LAK run on CsLiTeCl6 in #149, neutral Cl vacancy (V_Cl), 27-atom cell, from the pure elements (remark: doubtful: it includes the strain energy of another functional's geometry) finished: E_form = 1.91 eV
HSE06+D3 run on ordered Sb2Se0.5Te2.5 in #8, neutral Se-on-Te antisite (Se_Te) (site 3 of 5), 30-atom cell finished: calculated width of the largest electronic gap close to EF = 0.510 eV, calculated HOMO-LUMO energy gap ΔEHL = 0.510 eV
DFT-PBEsol run on Cu2CdGeTe4 in I-42m, Si substituting for Te, 1 in 16 finished: calculated HOMO-LUMO energy gap ΔEHL = 0.000 eV
PET-MAD-S 1.6 (machine-learned potential) run on Ta5W4Cu in P4/mmm, (110) surface, 9.1 Å film finished: surface energy γ = 2.92 J m⁻²
N12 run on SrCO3 in #44, neutral O vacancy (V_O) (4-fold site), 30-atom cell finished: calculated width of the largest electronic gap close to EF = 3.084 eV, calculated HOMO-LUMO energy gap ΔEHL = 3.084 eV
hybrid DFT (HSE06) run on BaPtNiAl5(100) surface in #44, 4.1 Å film (remark: doubtful: it includes the strain energy of another functional's geometry) finished: surface energy γ = 1.19 J m⁻²
DFT-PBEsol run on Sc4Pd2NiZn(11-20) surface in #166, 9.2 Å film finished: density of states within about 0.2 eV of the Fermi energy = 0.892 states/eV per atom
DFT (r2SCAN) run on Al2S2Te in #109 finished: elastic modulus C33 = 57.32 GPa, elastic modulus C44 = 24.90 GPa, isotropic Poisson ratio (VRH) = 0.205, longitudinal wave velocity of the polycrystalline aggregate = 4.434 km s⁻¹, transverse acoustic velocity vT in polycrystalline form = 2.700 km s⁻¹, Debye temperature ΘD from the average sound velocity = 301.0 K